Calculated properties

With r²SCAN+rVV10, we obtain for a Si atom (bonded to H and N, and to 3 Ru of the surface) of intact adsorbed SiH3(NEt2) on Ru(0001), with a full layer of H in fcc hollows (coverage 0.99 per nm²) an interatomic distance between bonded Si and H atoms of 1.50 Å, an interatomic distance between bonded Si and N atoms of 1.76 Å, a shortest Si–Ru_surf bond distance of 2.38 Å, a maximum Si–Ru bond distance to the substrate of 2.90 Å and a height along the surface normal, measured from the adsorbate-free slab's topmost heavy atom of 2.2 Å.
Calculations on a Si atom (in H2ISi; bonded to 2 H and I, and to N of the surface) of reacted SiH2I2 (split into H2ISi (on Al and N) and I (on Al)) on clean AlN(101̄0) (adsorbate coverage of 1.08 per nm²) with r²SCAN+rVV10 (remark: other products may be lower) yield an interatomic distance between bonded Si and H atoms of 1.46 Å, an interatomic distance between bonded Si and I atoms of 2.68 Å, an adsorbate–surface Si–N bond length of 1.74 Å and a height along the surface normal, measured from the adsorbate-free slab's topmost heavy atom of 1.9 Å.